LaRbSi2O6 [P4/mmm]; MACE-MPA-0 (machine-learned potential) (remark: without LO-TO splitting); highest phonon wavenumber at q = 0 (without LO–TO splitting): 731 cm^-1
lead dichloride (PbCl2) [P4_2/mnm]; DFT (PBE) (remark: without LO-TO splitting); highest phonon wavenumber at q = 0 (without LO–TO splitting): 225 cm^-1
CaZnSeTe [R3m]; vdW-DF-cx; calculated bandgap: 1.76 eV
Al3Cu4Ag3 [P3m1], ε_biax = +4.5% in the (0001) plane; LAK; calculated bandgap: 0.00 eV
CuMg3O4 [Pm-3m]; CHGNet 0.3.0 (machine-learned potential); polycrystalline P-wave velocity: 7.304 km/s; transverse elastic wave velocity in the polycrystal: 3.896 km/s; elastic Debye temperature θD: 609.9 K
AlTiAs [Fdd2], ε_biax = +3.6% in the (001) plane; DFT (PBE); mean atomic volume: 17.0 Å^3/atom
Al6PAs3Sb2 [Pmm2]; PET-MAD-S 1.6+D3(BJ) (machine-learned potential); bulk modulus: 65 GPa
titanium(IV) oxide (TiO2) [Pnma]; WC (remark: doubtful: it includes the strain energy of another functional's geometry); energy difference ΔE vs. the rutile-type polymorph: 36.86 meV per atom
ZnMg5Te6 [P31m], keeping the ZnCd5Te6 lattice; DFT (r2SCAN); conduction-band effective mass: 0.19 mₑ
InGaN2 [Pmc21], +1.5% uniaxial strain along [010]; PET-MAD-S 1.6 (machine-learned potential) (remark: without LO-TO splitting); highest phonon wavenumber at q = 0 (without LO–TO splitting): 654 cm^-1
Ge2SbSe2I3 [Cmcm], keeping the Ge2SbS2I3 lattice; r2SCAN+rVV10; calculated minimum direct band gap: 1.029 eV
NbTaPdS6, nanosheet, +1% equibiaxial in-plane strain; DFT (PBEsol); avg. NN distance rNN: 2.398 Å; height difference Δz between the highest and lowest atoms: 3.621 Å; shortest center-to-vertex distance in the Nb coordination polyhedron: 2.468 Å; first-shell Nb bond distance (max.): 2.598 Å